Calculated properties

| crystal | symmetry | system | theory | remark | result |
|---|---|---|---|---|---|
| quartz (silicon dioxide) | P3₂21 | mercury at the silicon position, in the q = -2 charge state | r2SCAN | such values missed their lab check | initial-state O 1s binding-energy shift from the perfect crystal (one atom 3.4 Å from the defect's centre, the higher in value of 2 sorts there) -1.59 eV; initial-state O 1s binding-energy shift from the perfect crystal (one atom 3.7 Å from the defect's centre) -1.78 eV; initial-state O 1s binding-energy shift from the perfect crystal (mean over 2 atoms 3.8 Å from the defect's centre) -1.52 eV |
| amorphous indium gallium zinc oxide with an atomic ratio of In:Ga:Zn = 10:1:1 | - | In atom (bonded to 5 O; 3.68 Å from the defect) at interstitial H (charge -1; as H on metal; nearest metals In at 1.8 Å, In at 2.0 Å, Ga at 3.2 Å, In at 3.3 Å and Zn at 3.5 Å) | r2SCAN | not checked against measurements; a learned potential made the glass; usually not the lowest form at this charge; without the cell's charged background, about 0.2 eV higher per unit of positive charge; with the core hole its sign may differ | initial-state In 1s binding-energy shift (relative to its element's mean in the defect-free film) 0.20 eV; initial-state In 1s binding-energy shift (relative to the same atom without the defect) -0.11 eV |
| the reaction cyclo[C(CC)CCCCHCH]* → CCHCHC(CC)CC* on Ru(10-11) | - | - | r2SCAN+rVV10//rev-vdW-DF2 | not checked against measurements | reaction energy (each species adsorbed separately) -0.90 eV |
| Ta(NH)Br* + H* → Ta(NH)* + HBr* on the N-terminated ε-TaN(101̄1) surface | - | - | harmonic transition-state theory on RPBE//rev-vdW-DF2 | only an estimate, as no saddle converged | log10 of the forward rate constant in s⁻¹ (200 °C, per site at unit coverages) -19.5; log10 of the forward rate constant in s⁻¹ (300 °C, per site at unit coverages) -13.6; log10 of the forward rate constant in s⁻¹ (400 °C, per site at unit coverages) -9.4 |
| Mg/Si co-substituted wurtzite GaN with cation-site fractions of 16.7% Mg and 16.7% Si | - | (0001) film, -2% biaxial strain, one Ga₃₂Mg₈Si₈N₄₈ SQS, single-domain | PBEsol | not checked against measurements | elastic constant C11 355 GPa; elastic constant C12 151 GPa; elastic constant C13 101 GPa; elastic constant C33 380 GPa; elastic constant C44 83 GPa |
| tungsten monocarbide (WC) | P6̄m2 | vacancy-assisted silver migration, C-substitutional, in a pair with V_C, rich limits at Δμi = 0 or zero vacancy formation energy, whichever is reached first, without other compounds | RPBE on r2SCAN geometries | the same calculation in r2SCAN missed its lab check; an upper bound; diffusion in real samples may be far faster | activation energy of diffusion with equilibrium vacancies (W-rich) 4.70 eV; activation energy of diffusion with equilibrium vacancies (C-rich) 5.11 eV |
| the reactant complex of the gas-phase reaction Si(CH3)2(N(CH3)2)2 + B(OH)(OSiH3)2 → Si(CH3)2(N(CH3)2)(OB(OSiH3)2) + HN(CH3)2 | - | singlet; second reactant: a molecular model of boron's hydroxyl; surface modeled: silica | r2SCAN-D4//ωB97X-D3(BJ) | not checked against measurements | enthalpy at 298 K relative to the separated reactants -43.6 kJ/mol |
| the gas-phase dissociative ionization e⁻ + HfF3Cl → HfF3 + Cl⁺ + 2 e⁻ | - | - | CCSD(T)//ωB97X-D3(BJ) | not checked against measurements | thermochemical threshold energy at 0 K 18.19 eV |